Computed values

gas-phase ion-pair formation e⁻ + ZnMe(SiMe3) → ZnMe⁻ + SiMe3⁺ + e⁻; r2SCAN-D4//ωB97X-D3(BJ) (remark: not checked against measurements); thermochemical threshold energy at 0 K: 8.29 eV